Simulation summary

Within r²SCANh, Ga2BaSiSe6 [P1, no. 1] is found to have a total magnetic moment per atom of 0.00 μB per atom.
Within r²SCAN, the (010) surface of La2Fe2S5 [Cmc21] is found to have a valence band maximum below the vacuum level of 5.11 eV.
tau-Co23B6 was studied in r²SCAN+DMFT at 600 K with a fixed double counting, where its relative change in ρ at one-tenth of the assumed scattering rate equals 17 % and its electronic contribution to the thermal conductivity of the paramagnetic phase at 600 K (DMFT) equals 20.1 W/m-K.
Within r²SCAN+rVV10, ZnHg2MgTe4 [I-4, no. 82] is found to have a modulus of rigidity of 15 GPa and a Young's modulus (Y) of 41 GPa.
Within r²SCAN, Ga4CaSrO8 [Imm2, no. 44] is found to have a modulus of rigidity of 42 GPa and a Young's modulus (Y) of 110 GPa.
γ2-Mn5Al8 [R3m] was studied in r²SCAN, where its crystal density equals 4.33 g/cc, its energy above the convex hull of competing phases equals 107 meV atom⁻¹, its cohesive energy (E_coh) equals 3.63 eV/atom and its Fermi-level density of states equals 0.41 per eV per atom.
Within r²SCAN, AlPd3Ca2 (01-12) [R-3m, no. 166] is found to have a γ_surf of 1.08 J/m².
Mo2MgO4 [I-4m2, no. 119] was studied in r²SCAN, where its bulk elastic modulus equals 160 GPa.